{"compound": "BeMg₂S₂Te", "space_group": "Cmc2₁, orthorhombic", "method": "CAM-B3LYP", "calculated minimum direct energy gap [eV]": 6.770}
{"compound": "C14H18Ag2Cl4N2", "space_group": "C2/m", "system": "-1.5% biaxial strain in the (001) plane", "method": "HSE06+D3", "calculated minimum direct energy gap [eV]": 1.669, "energy relative to the unstrained structure [meV per atom]": 0.383, "average in-plane stress (tensile positive) [GPa]": -0.402}
{"compound": "Al3B2Sb5", "space_group": "I-4m2", "method": "B1WC", "calculated minimum direct energy gap [eV]": 0.930}
{"compound": "C₂N₂O", "space_group": "Cmce, orthorhombic", "method": "r²SCAN+D3(BJ)", "calculated minimum direct energy gap [eV]": 5.262}
{"compound": "Ga₄Al₃As₇ (gallium aluminum arsenide)", "space_group": "R3, rhombohedral", "system": "at 6 GPa", "method": "HSE", "calculated minimum direct energy gap [eV]": 2.580, "directionally averaged hole effective mass (harmonic mean) [m₀]": 0.210}
{"compound": "Y₄SiO₈", "space_group": "C2/m, monoclinic", "method": "HSE", "calculated minimum direct energy gap [eV]": 5.216}
{"compound": "C₂Cl₄N₃As", "space_group": "Cmcm, orthorhombic", "method": "HSE06+D3(BJ)", "calculated minimum direct energy gap [eV]": 4.228}
{"compound": "FrRb2VTe4", "space_group": "I-42m", "method": "GGA-PBEsol", "calculated minimum direct energy gap [eV]": 0.641}
{"compound": "Hg₂PbS₂Se", "space_group": "C2, monoclinic", "method": "r²SCAN", "calculated minimum direct energy gap [eV]": 1.757}
{"compound": "Cs2AgBiCl6 double perovskite", "space_group": "Fm-3m", "system": "-2.25% biaxial strain in the (001) plane, other dimensions held", "method": "LDA", "calculated minimum direct energy gap [eV]": 2.594}
{"compound": "SnS₂ (tin sulfide)", "space_group": "R3̄m, rhombohedral", "experimental value": "SnS2 (CdI2 type, P-3m1): smallest direct gap = 2.88 eV (single crystal, forbidden direct transitions, optical absorption)", "method": "rev-vdW-DF2", "calculated minimum direct energy gap [eV]": 1.027}
{"compound": "TlK₂PO₄", "space_group": "Imm2, orthorhombic", "method": "GW (G0W0 from r²SCAN)", "calculated minimum direct energy gap [eV]": 5.839, "optical transition energy (median) [eV]": 11.83}